Computed values

[PBE] tetragonal Ti₂ZrHfN₄ in I-4m2: lattice constant a = 4.436 Å, lattice constant c = 8.832 Å